First-principles data

Compound; Symmetry; System; Functional; Remark; Relative defect energy ΔE at a hexagonal (h) site 0.9 Å from the fault mid-plane towards the anion-polar face [eV]; Site energy at 1.6 Å from the fault center toward the cation face (cubic stacking) [eV]
SiC; P63mc; In_Si at the (4,4) quadruple Shockley stacking fault (4SSF) on (0001), 4H polytype, Zhdanov numbers counted towards the Si face, charge -1, relative to its hexagonal site in the bulk on the polar fault's lower-energy side; PBEsol on rescaled r2SCAN geometries (VASP); "not checked against measurements; uncertain by about 0.01 eV from the potential step across the fault"; 0.122; 0.181